Calculations on GaAgGeSe4 (I-4, #82) with HSE06 (remark: doubtful) yield a harmonic mean of the directional hole effective masses of 1.120 m0.
Calculations on Ga2TeSe2 (P1, #1) ((001) in-plane biaxial strain of -2.4%) with GLLB-SC yield a harmonic mean of the directional hole effective masses of 0.331 m0.
Calculations on AgBaSeF (P4/nmm, #129) with r²SCAN yield a harmonic mean of the directional hole effective masses of 0.719 m0, a modulus of rigidity (Hill average) of 24.45 GPa, a Young's modulus (Voigt–Reuss–Hill average) of 63.65 GPa, an elastic constant C11 of 99.18 GPa and an elastic constant C12 of 29.30 GPa.
Calculations on C16H24B2P2 (P-1, #2) with r2SCAN+D3(BJ) yield a harmonic mean of the directional hole effective masses of 2.124 m0.
Calculations on CIN (R3m) (at 2 GPa) with rVV10 yield a harmonic mean of the directional hole effective masses of 2.448 m0.
Calculations on CdAt2 (P6_3mc, #186) with rev-vdW-DF2 yield a harmonic mean of the directional hole effective masses of 0.573 m0.
Calculations on ThNa2P2 (P-3m1, #164) with HSE06 (remark: doubtful) yield a harmonic mean of the directional hole effective masses of 0.950 m0.
Calculations on BiTeF (P3m1, #156) with rev-vdW-DF2 yield a harmonic mean of the directional hole effective masses of 0.414 m0, a modulus of rigidity (Hill average) of 15.71 GPa, a Young's modulus (Voigt–Reuss–Hill average) of 40.89 GPa, an elastic constant C11 of 93.98 GPa and an elastic constant C12 of 38.16 GPa.
With vdW-DF2, we obtain for calcium nitride chloride (R-3m, #166) (remark: doubtful) a harmonic mean of the directional hole effective masses of 2.574 m0.
Calculations on HfZrSn2S8 (C2/m) (+2.4% biaxial strain in the (001) plane) with r²SCAN (remark: doubtful) yield a harmonic mean of the directional hole effective masses of 0.467 m0.
Calculations on strontium peroxide (Pnma, #62) with PBEsol yield a harmonic mean of the directional hole effective masses of 1.528 m0.
Calculations on Zn3Mg4O7 (R-3m, #166) (8 GPa) with LAK yield a harmonic mean of the directional hole effective masses of 1.282 m0.